Computed values

## HfPt3Se6Te2 (P3m1)
SCAN+rVV10 results
mean density of states in a window of roughly ±0.4 eV centred on EF: 0.221 states/eV per atom

## iron cobalt boride (FeCoB2) (Imma)
r2SCAN+rVV10 results
magnetic moment: 0.43 μ_B/atom

## InGaP2 (Pmm2)
HSE results
remark: doubtful: it includes the strain energy of another functional's geometry
heat of formation: 0.21 eV atom⁻¹

## AlCd2GaHf2Ti2 (Pmm2)
r²SCAN results
mean atomic volume: 18.3 Å³ per atom

## AlGaInIr2PdTa3 (Pm), +0.75% uniaxial strain along [001]
r²SCAN results
mean density of states in a window of roughly ±0.2 eV centred on EF: 0.429 states/eV per atom
elastic strain energy: 0.558 meV per atom
stress along the uniaxial loading direction (positive for tension): 1.595 GPa

## C4H12I4N2 (P-1)
HSE06+D3 results
longest H bond length in the first coordination shell: 1.091 Å

## intermetallic Pt7Ni4 (P-1)
GGA-PBEsol results
mean atomic volume: 13.5 Å³ per atom

## BrCo2Li5S4 (Imm2)
GGA-PBEsol results
theoretical density: 3.088 g/cm^3
mean nearest-neighbor separation: 2.374 Å
length of lattice vector a: 8.150 Å
b-axis length: 8.153 Å
c-axis lattice parameter: 5.837 Å
avg. 1NN shell distance (Li site): 2.846 Å

## lead silicide (Pb3Si13) (R3m), at 2 GPa
r²SCAN results
length of lattice vector a: 3.986 Å
c-axis lattice parameter: 79.02 Å
theoretical density: 4.522 g/cm^3
mean nearest-neighbor separation: 2.384 Å
min. Si–1NN distance: 2.316 Å
longest Si bond length in the first coordination shell: 2.635 Å

## As4GaIn5P2 (P4mm), at 4.5 GPa
r²SCAN results
volumetric strain: -5.128 %

## BGa2N3 (Imm2), at 10 GPa
MACE-MPA-0 (machine-learned potential) results
mean atomic volume: 9.0 Å³ per atom

## Ta2RuPt (Cmmm), +0.8% uniaxial strain along [001]
r2SCAN-L results
mean density of states in a window of roughly ±0.2 eV centred on EF: 0.539 states/eV per atom

## CaHg2MgS7Zn3 (Cm), at 2 GPa
HSE results
length of lattice vector a: 29.05 Å
b-axis length: 3.984 Å
c-axis lattice parameter: 5.574 Å
theoretical density: 4.645 g/cm^3
mean nearest-neighbor separation: 2.388 Å
min. S–1NN distance: 2.310 Å

## magnesium tin sulfide (MgSnS2) (Pmmm)
r²SCAN results
mean density of states in a window of roughly ±0.4 eV centred on EF: 0.052 states/eV per atom

## strontium zirconium niobium oxide (Sr2ZrNbO6) (I4/m)
r²SCAN results
heat of formation: -3.31 eV atom⁻¹

## CdHgMg4Se8Zn2 (Pm)
DFT-LDA results
remark: doubtful: it includes the strain energy of another functional's geometry
heat of formation: -0.83 eV atom⁻¹

## hafnium tantalum ruthenium oxide (HfTaRu2O8) (C2/m)
MACE-MPA-0 (machine-learned potential) results
bulk modulus B0: 200 GPa

## sodium indium iodide (NaIn2I3) (Immm)
HSE results
theoretical minimum direct band gap: 2.543 eV

## Sn3Si2GeN8 (Cm), at 2.5 GPa
r²SCAN results
orientationally averaged effective hole mass (harmonic average): 0.707 m₀

## tetragonal calcium titanate perovskite, +0.75% uniaxial strain along [110]
HSE results
remark: without LO-TO splitting
highest-frequency Γ mode without LO–TO splitting: 861 cm^-1

## vanadium molybdenum oxide (V2MoO8) (C2/m), at 8 GPa
r²SCAN results
longest Mo bond length in the first coordination shell: 1.893 Å
volumetric strain: -4.179 %

## manganese metagermanate (R32)
AM05 results
remark: not the ground state
magnetic moment: 1.00 μ_B/atom

## KInSe2 (R-3m), on the lattice of AgInSe2
GGA-PBEsol results
mean nearest-neighbor separation: 2.734 Å
mean bond length between the K site and its 6 nearest neighbours: 2.909 Å

## tetragonal lead titanate (P4mm), +0.75% shear strain between [110] and [001]
r2SCAN+SOC results
remark: doubtful
me*: 1.04 m₀